Computed values

Nb4Te7S (#156) by vdW-DF3-opt2 (remark: doubtful: it includes the strain energy of another functional's geometry) → mixing enthalpy with respect to P-3m1 NbTe2 and P-3m1 NbS2 4.098 meV per atom